Calculated properties

- Pt3ZnO6 (Cmmm, #65), uniaxial strain ∥ [100]: +0.5%: DFT (PBEsol) (remark: doubtful) me* 1.42 m0
- Pb2ZrHfO6 (R3m, #160), uniaxial strain ∥ [0001]: +1.6%: DFT (PBE) me* 0.37 m0
- Cs2Mg2SbBi (P4mm, #99): DFT (PBE) me* 0.27 m0
- GaS (P-6m2, #187): r2SCAN+D3(BJ) me* 0.50 m0
- MgTiO3 (Cm, #8): r2SCAN+rVV10 (remark: doubtful) me* 3.33 m0
- ScBAlN3 (P3m1, #156): rev-vdW-DF2 (remark: doubtful) me* 2.24 m0
- Ga4AlP4As (Imm2, #44), +0.8% equibiaxial strain in (001): DFT (PBEsol) me* 0.31 m0
- MoS2, nanosheet: non-SCC DFTB+LJ (tight binding) me* 0.59 m0
- AlInGa2O6 (P-3m1, #164), +0.5% equibiaxial strain in (0001): PBEsol+D3 me* 0.23 m0
- In2GaAlAs4 (R3m, #160), keeping the In2GaAlP4 lattice: DFT (PBE) me* 0.05 m0
- SnSiC2 (P63mc, #186), uniaxial strain ∥ [11-20]: +1.5%: DFT (LDA) me* 0.36 m0
- CdSn5S6 (Pm, #6), +1.5% equibiaxial strain in (010): DFT (r2SCAN) me* 0.33 m0
- cubic BaZrO3, +2.25% uniaxial deformation along [001], cell otherwise fixed: DFT (PBE) me* 0.51 m0
- Zn4SeTe3 (R3m, #160): TPSS me* 0.12 m0
- pyrite-type MgTe2 (Pa-3, #205), -1.5% equibiaxial strain in (111): DFT (PBEsol) me* 0.38 m0
- PbGeO2 (P4/nmm, #129): DFT (r2SCAN) me* 0.38 m0